Simulation summary

Calculations on SiHI2/Mo3Si(110) (Si-terminated, Si precoverage 8.9 nm⁻²) (1.35 nm² cell) with rev-vdW-DF2 (remark: an adsorbed state may be short-lived) yield a Bader net charge Q_ads of -0.38 e, a ΔΦ_ads of 0.15 eV and a largest harmonic frequency of the adsorbed species of 1405 cm-1.

Calculations on atomic iodine on the Si-terminated (011) surface of IrSi (lattice axes b < a < c), precovered with 8.9 I atoms per nm² (1.57 nm² cell) with rev-vdW-DF2 (remark: the layer rearranges into a higher form than its reference, and a lower one may exist) yield a Bader net charge Q_ads of 0.05 e, a ΔΦ_ads of -0.06 eV and a largest harmonic frequency of the adsorbed species of 150 cm-1.

Calculations on SiF4 on an initially clean (110) surface of GaAs (coverage 0.74 per nm², intact) with r2SCAN+rVV10 yield a sum of the net atomic Bader charges over the adsorbate of -0.07 e and a VL shift upon adsorption of -0.04 eV.

With rev-vdW-DF2, we obtain for the CH3CH(CH3)NC(C)NCH(CH3)CH3 adsorbate on the Co/Si-terminated CoSi2(110) facet a Bader net charge Q_ads of -2.46 e, a Δφ on adsorption at 1.62 nm² per adsorbate of -0.76 eV and a largest harmonic frequency of the adsorbed species of 3025 cm-1.